First-principles data

formula & system & theory & remark & result \\
\hline
a-InGaZnO$_4$ (cooling rate 3 K/ps) & O atom (bonded to 1 In, 1 Ga and 1 Zn at 1.82 to 2.03 Å), defect-free, quenched sample 2 & DFT-r2SCAN & such values missed their lab check; a learned potential made the glass & ¹⁷O quadrupolar coupling constant C_Q 5.42 MHz; EFG asymmetry parameter η 0.37 \\
amorphous SiO2 with 4.1 OH per nm² & reaction O-H* + Mo(NtBu)2(NMe2)2 → O-Mo(NtBu)2(NMe2)* + HNMe2 (Mo(NtBu)2(NMe2)2 = bis(tert-butylimido)bis(dimethylamido)molybdenum) at a full inhibitor layer of (dimethylamino)trimethylsilane (bound by SiMe3(NMe2) + H* → SiC3H9* + C2H7N; 2.8 per nm²), 1.45 nm² cell, gas at 10 Pa & transition-state theory on rev-vdW-DF2//r2SCAN+rVV10 & not checked against measurements; one patch of a glass that a learned potential made; the slab has a lower form; with estimated vibrations & log10(net TOF / s⁻¹) at 150 °C, without competing reactions -29.5; log10(net TOF / s⁻¹) at 250 °C, without competing reactions -25.4; log10(net TOF / s⁻¹) at 350 °C, without competing reactions -22.6 \\